Computed values

| Crystal | Case | Method | Remark | Result |
|---|---|---|---|---|
| gas-phase oxidative addition Rh(C2H4)2(acac) + NH3 → RhH(C2H4)2(acac)(NH2) | acac: acetylacetonate | r2SCAN-D4//ωB97X-D3(BJ) | the same calculation in ωB97M-V missed its lab check on transition metals' reaction enthalpies | ΔH of reaction at 298 K 99.2 kJ mol⁻¹ |
| gas-phase reaction SiI3N(CH3)2 → SiI2N(CH3)2 + I | - | RPBE//PBE0-D3(BJ) | - | molar reaction enthalpy at 298 K 229.6 kJ mol⁻¹ |